Simulation summary

compound, symmetry, case, theory, result, experiment
PbGe3, R3m, -, PET-OMAD-S (machine-learned potential), volume 27.2 Å³ per atom, -
cubic PbCsCl3, Pm-3m, -, MS2, hole mass (harmonic mean over directions) 0.205 m_e; shear modulus (Hill average) 10.35 GPa; Young's modulus (Hill average) 27.26 GPa; elastic constant C11 57.11 GPa; elastic constant C12 8.64 GPa, "shear modulus 5.67 GPa (cubic perovskite, single crystal, 323 K, isotropic Hill average from single-crystal elastic constants, ultrasonic pulse)"
Hg2TeS, Fmmm, -, PET-MAD-S 1.6 (machine-learned potential), volume 26.2 Å³ per atom, -
PbCl2-type SrF2, -, +3.6% shear strain between [001] and [010], DFT-PBE, energy relative to the unstrained cell 0.386 meV/atom; shear stress 0.236 GPa, -
CuPtZr2, P4/mmm, -, RPBE, volume 18.5 Å³ per atom, -
TiHfPb2O6, P4/mmm, -, SevenNet-0 (machine-learned potential), formation energy -2.44 eV per atom, -
VCuKN2, P-4m2, -0.5% biaxial strain in the (001) plane, DFT-r2SCAN, theoretical band gap 0.00 eV, -
Mo2W2ZrHf, Imm2, +1.5% biaxial strain in the (001) plane, DFT-PBEsol, theoretical band gap 0.00 eV, -